{"compound": "α-cristobalite SiO₂(101) surface with 4.9 single silanol groups per nm²", "system": "band of the antisymmetric deformation of CH3 bonded to C (mixed with the scissor of CH2 bonded to C and N; 13 modes per cell) at the reacting site after the step O-H* + Hf(NEt2)4 → O-Hf(NEt2)3* + HNEt2, 1.6 nm² cell", "method": "rev-vdW-DF2", "remark": "such values missed their lab check in r2SCAN+rVV10; the product may have lower forms", "harmonic wavenumber (intensity-weighted mean) [cm-1]": 1438}
{"compound": "a-InGaZnO₄ (6.9 OH/nm²)", "system": "band of the umbrella of CH3 bonded to C (mixed with the wag of CH2 bonded to C and O; 3 modes per cell) at the reacting site after the step O-H* + Si(OEt)4 → O-Si(OEt)3* + EtOH, 1.2 nm² cell", "method": "r2SCAN+rVV10", "remark": "such values missed their lab check in r2SCAN+rVV10; one small patch, and a learned potential made the glass; the product may have lower forms", "harmonic wavenumber (intensity-weighted mean) [cm-1]": 1394, "harmonic wavenumber with D in place of H [cm-1]": 1145}
{"compound": "2H-AlN", "system": "H-C pair (Hᵢ–C_{N}), charge +4, C1 symmetry, local vibrational mode: the highest of 4, mainly a stretch of C-H", "method": "HSE06 at r2SCAN's lattice", "remark": "the structure may be metastable in r2SCAN", "harmonic wavenumber [cm-1]": 3204}
{"compound": "otherwise H-passivated (110) surface of Si", "system": "band of the bend of SiH bonded to three Si (4 modes per cell) at the reacting site after the step AsH3(g) → AsH2* + H* (at two bonded surface atoms (bare Ge and bare Ge)), 1.3 nm² cell", "method": "r2SCAN+rVV10", "remark": "the product may have lower forms", "harmonic wavenumber (intensity-weighted mean) [cm-1]": 633, "harmonic wavenumber with D in place of H [cm-1]": 472}